DFT results

| compound | space group | functional | result | experimental value |
|---|---|---|---|---|
| Ti2O3 | I4_1/amd | r²SCAN+U | density 4.41 g/cm3; signed distance to the hull of all other phases (positive above) 172 meV/atom; density of states at the Fermi energy 0.14 per eV per atom | Ti2O3 (corundum, R-3c): density = 4.574 g/cm³ (298 K, X-ray diffraction) |
| Cu4PtO5 | P42/m | r²SCAN+U+rVV10 | density 7.89 g/cm3 | - |
| PrZn3WN5 | P2_1 | DFT-r2SCAN | density 6.81 g/cm3; signed distance to the hull of all other phases (positive above) 87 meV/atom | - |
| NbMoSn2 | Cmmm | DFT-r2SCAN | density 7.96 g/cm3; signed distance to the hull of all other phases (positive above) 102 meV/atom; atomization energy per atom 4.64 eV atom⁻¹; density of states at the Fermi energy 0.51 per eV per atom | - |